Simulation summary

compound, space group, case, theory, electronic DOS in a window of about ±0.2 eV centered on the Fermi energy [states/eV per atom]
Ru2ZnSi, P4/mmm, "(110)-oriented surface, thickness t = 8.2 Å", WC, 1.034